According to DFT-HSE06, pyrite-type GeN2 [Pa-3] (-2% uniaxial strain along [111]) has a strong optical absorption onset E_onset at 10 μm⁻¹ of 5.289 eV, a R(589 nm) of 16.92 %, a refractive index at 589 nm of 2.397, an extinction coefficient k at 589 nm of 0.000, a refractive index at 193 nm of 3.001 and an extinction coefficient k at 193 nm of 0.359.
According to M11, HgZn5S5Se [P3m1] (-1.6% uniaxial strain along [0001]) has a strong optical absorption onset E_onset at 10 μm⁻¹ of 6.941 eV, a R(589 nm) of 10.63 %, a refractive index at 589 nm of 1.967, an extinction coefficient k at 589 nm of 0.000, a refractive index at 193 nm of 2.289 and an extinction coefficient k at 193 nm of 0.000.
At the DFT-PBEsol level, ordered In0.8Ga0.2P0.6As0.4 [Imm2] shows a strong optical absorption onset E_onset at 10 μm⁻¹ of 1.762 eV, a R(589 nm) of 42.01 %, a refractive index at 589 nm of 4.316, an extinction coefficient k at 589 nm of 1.229, a refractive index at 193 nm of 1.083 and an extinction coefficient k at 193 nm of 2.481.
At the r2SCANh level, Li2AgF3 [P-3m1] shows a strong optical absorption onset E_onset at 10 μm⁻¹ of 5.185 eV, a R(589 nm) of 6.078 %, a refractive index at 589 nm of 1.654, an extinction coefficient k at 589 nm of 0.000, a refractive index at 193 nm of 1.738 and an extinction coefficient k at 193 nm of 0.606.
According to DFT-HSE06, Ca5BiPO2 [Cm] has a strong optical absorption onset E_onset at 10 μm⁻¹ of 2.577 eV, a R(589 nm) of 26.70 %, a refractive index at 589 nm of 3.134, an extinction coefficient k at 589 nm of 0.114, a refractive index at 193 nm of 1.527 and an extinction coefficient k at 193 nm of 1.615.
According to r2SCAN0, chalcopyrite AgGaS2 [I-42d] (+1.2% biaxial strain in the (100) plane) has a strong optical absorption onset E_onset at 10 μm⁻¹ of 4.269 eV, a R(589 nm) of 16.52 %, a refractive index at 589 nm of 2.370, an extinction coefficient k at 589 nm of 0.000, a refractive index at 193 nm of 2.847 and an extinction coefficient k at 193 nm of 1.054. When unstrained AgGaS2 (chalcopyrite, I-42d) is measured, the refractive index is 2.4.
According to DFT-PBEsol, ZnBi2O6 [Pnnm] (on the lattice of NiBi2O6) has a strong optical absorption onset E_onset at 10 μm⁻¹ of 0.786 eV, a R(589 nm) of 26.13 %, a refractive index at 589 nm of 2.266, an extinction coefficient k at 589 nm of 1.266, a refractive index at 193 nm of 2.204 and an extinction coefficient k at 193 nm of 0.962.
According to DFT-HSE06, KBaHgSb [P4/nmm] has a strong optical absorption onset E_onset at 10 μm⁻¹ of 1.556 eV, a R(589 nm) of 42.97 %, a refractive index at 589 nm of 3.682, a refractive index at 193 nm of 1.384 and an extinction coefficient k at 193 nm of 1.813.
At the Hartree-Fock level, CP2OSe2 [P212121] shows a strong optical absorption onset E_onset at 10 μm⁻¹ of 6.975 eV, a R(589 nm) of 10.85 %, a refractive index at 589 nm of 1.982, an extinction coefficient k at 589 nm of 0.000, a refractive index at 193 nm of 2.514 and an extinction coefficient k at 193 nm of 0.000.
According to DFT-HSE06, MgC2 [P42/mnm] (+1.6% biaxial strain in the (001) plane, other dimensions held) has a strong optical absorption onset E_onset at 10 μm⁻¹ of 5.806 eV, a R(589 nm) of 11.24 %, a refractive index at 589 nm of 2.009, an extinction coefficient k at 589 nm of 0.000, a refractive index at 193 nm of 2.829 and an extinction coefficient k at 193 nm of 1.199.
According to DFT (LDA), B4BiAsSb2 [Amm2] has a strong optical absorption onset E_onset at 10 μm⁻¹ of 2.525 eV, a R(589 nm) of 36.97 %, a refractive index at 589 nm of 4.100, an extinction coefficient k at 589 nm of 0.091, a refractive index at 193 nm of 1.433 and an extinction coefficient k at 193 nm of 3.209.
According to DD-r2SCANH, Ca6W2N6O [R-3] (at 3 GPa) has a strong optical absorption onset E_onset at 10 μm⁻¹ of 2.844 eV, a R(589 nm) of 19.47 %, a refractive index at 589 nm of 2.579, an extinction coefficient k at 589 nm of 0.000, a refractive index at 193 nm of 2.488 and an extinction coefficient k at 193 nm of 1.220.